{"formula": "In2PAs", "sg": "Pmn21", "xc": "PET-OMAD-S (machine-learned potential)", "lowest optical phonon at the zone centre (negative if imaginary) [cm⁻¹]": 48.15}
{"formula": "nickel trialuminide", "sg": "I4/mmm, tetragonal", "xc": "DFT (PBE)", "lowest optical phonon at the zone centre (negative if imaginary) [cm⁻¹]": 120.5}